DFT results

HSE06 predicts that Ag5SbS6 in C2/m has a calculated E_gap of 0.00 eV.

r²SCAN+U gives Sr4LaMn5O13 in Pm a C44 of 92.3 GPa, a C55 of 77.1 GPa, a C66 of 86.8 GPa, a C15 of 6.1 GPa, a C25 of -7.2 GPa and a C35 of -14.6 GPa.